Formula; System; Theory; Remark; Core-level N 1s binding-energy shift (relative to N bonded to 2 C and Nb in gaseous Nb(NtBu)(NEt2)3) [eV]
α-cristobalite SiO2(101) with 4.9 single silanols per nm²; "N atom (in C16H41N4Nb; bonded to 2 C and Nb) of reacted Nb(NtBu)(NEt2)3 (turned into C16H41N4Nb (with H2 from the slab, on O)), coverage 0.61 per nm²"; PBEsol ΔSCF on r²SCAN+rVV10 geometries; "not checked against measurements; other products may be lower"; 1.23